DFT results

HISS run on interstitial O in a-InGaZnO4 at a reduced density of 4.75 g/cm³, site relaxing to an O–O peroxide dimer in the 0 charge state, with neighbors Zn at 1.92 Å and In at 2.20 Å on one end, two In at 2.14 and 2.31 Å on the other (remark: a learned potential made the glass; not checked against measurements, and a related check on crystals missed; one site in one model; includes a lasting rearrangement of the glass) finished: (0/2-) transition level below the conduction band = 1.03 eV, (0/2-) transition level above the valence band = 2.61 eV